DFT results

compound  symmetry  method  computed band gap [eV]
Ba2SiS4  Pnma, No. 62  hybrid DFT (HSE06)  4.1